Simulation summary

When the band of the O-H stretch of OH bonded to Si (the higher in wavenumber of 2 such; one mode per cell) at the reacting site after the step Y-O-H* + HfCl4 → Y-O-HfCl3* + HCl (earlier: YCp3 binds at O-H and loses Cp as CpH, then H2O replaces the grafted group's Cp with OH, releasing CpH (twice)) on α-cristobalite SiO2(101) with 4.9 single silanols per nm² (1.6 nm² cell) is calculated with rev-vdW-DF2 (remark: such values missed their lab check in r2SCAN+rVV10; one OH had gained or lost an atom beforehand, which the equation doesn't show; the product may have lower forms), the harmonic vibrational frequency is 3722 cm⁻¹.
We ran DFT-PBEsol on the band of the rock of NH2 bonded to Si (3 modes per cell) at the reacting site before the step N-H* + RuCp2 → N-Ru(C5H5)* + CpH on β-Si3N4(0001) with 6.0 NH2 and 6.0 NH per nm² (1.5 nm² cell) (remark: such values missed their lab check in r2SCAN+rVV10) and found that its mean harmonic wavenumber weighted by IR intensity is 869 cm⁻¹.
We ran r2SCAN+rVV10 on a gain peak (mostly the umbrella of CH3 bonded to three Ru) in the infrared difference spectrum (after less before, reacting groups only, field normal to the surface, 20 cm-1 line width) of the step AlMe2(OiPr) → AlMe(OiPr)* + Me* on clean Ru(0001) (simulation cell of 1.0 nm²) (remark: such values missed their lab check in r2SCAN+rVV10; the product may have lower forms) and found that its harmonic vibrational frequency is 1186 cm⁻¹.
We ran r2SCAN+rVV10 on a loss peak (mostly the bend of OH bonded to Ga and In; the lower in wavenumber of 2 such) in the infrared difference spectrum (after less before, reacting groups only, field normal to the surface, 20 cm-1 line width) of the step O-H* + O-WF5* → (O)2WF4* + HF (earlier: WF6 binds at O-H and loses F as HF) on amorphous InGaZnO4 with 6.9 OH per nm² (1.2 nm² cell) (remark: such values missed their lab check in r2SCAN+rVV10; one small patch, and a learned potential made the glass; the product may have lower forms) and found that its harmonic vibrational frequency is 1026 cm⁻¹.
We ran r2SCAN+rVV10 on the band of the Mo-O stretch of O bonded to Ga and Mo (one mode per cell) at the reacting site after the step MoO2Cl2 → MoO2Cl* + Cl* on bare GaN(10-10) (simulation cell of 1.0 nm²) (remark: the product may have lower forms) and found that its harmonic vibrational frequency is 805 cm⁻¹.
We ran DFT (r2SCAN) on a carbon–carbon defect pair (C_O–C_O) in ferroelectric orthorhombic hafnium(IV) oxide (charge +1, at a 4-fold site of O, C1 symmetry, local vibrational mode: the only one, mainly a stretch of C-C) (remark: its lab check passed, but had no case like this) and found that its harmonic frequency is 1582 cm⁻¹ and its harmonic LVM frequency ω of the doubly ¹³C-labeled defect (both ¹²C replaced) is 1520 cm⁻¹.
We ran DFT (r2SCAN) on C on Al's site next to Ga on Al's site in alpha-Al2O3 (space group R-3c) (charge +2, C1 symmetry, local vibrational mode: the 3rd highest of 3, mostly of atoms other than the defect's C) (remark: its lab check passed, but had no case like this; a nearby empty level may soften the modes too much) and found that its harmonic frequency is 1048 cm⁻¹.
When an oxygen–fluorine defect pair (O_i–F_i) in zinc-blende Si0.5Ge0.5 (an ordered alloy, charge +1, Cs symmetry, local vibrational mode: the 2nd highest of 5, mainly a stretch of Si-F) is calculated with DFT (r2SCAN), the harmonic frequency is 693 cm⁻¹, the vibrational wavenumber in the harmonic approximation using a cell with 64 sites and a single k point is 693 cm⁻¹ and the ω_harm (²⁸Si → ³⁰Si at one Si 1.61 Å from defect O) is 685 cm⁻¹.
When the band of the symmetric C-H stretch of CH3 bonded to three Mo (one mode per cell) at the reacting site after the step AlMe3 → AlMe2* + Me* on clean Mo(110) (simulation cell of 1.1 nm²) is calculated with rev-vdW-DF2 (remark: such values missed their lab check in r2SCAN+rVV10; the product may have lower forms), the harmonic vibrational frequency is 2662 cm⁻¹.
When an yttrium–oxygen defect pair (Y_Ca–O_F) in CaF2 (calcium difluoride) (space group Fm-3m, No. 225) (charge 0, C3v symmetry, local vibrational mode: the highest of 2, mainly a stretch of Y-O) is calculated with DFT (r2SCAN), the harmonic frequency is 565 cm⁻¹ and the harmonic vibrational frequency with ¹⁸O substituted for ¹⁶O at the defect O atom is 540 cm⁻¹.
When phosphorus incorporated on the sulfur sublattice (P_S) in zinc-blende ZnS (charge 0, D2d but nearly Td symmetry, local vibrational mode: the only one, 2-fold degenerate, in a phonon gap) is calculated with RPBE at r2SCAN's lattice (remark: its lab check passed, but had no case like this; the cell may be too small; may depend on the cell's size and k-points), the harmonic frequency is 264 cm⁻¹.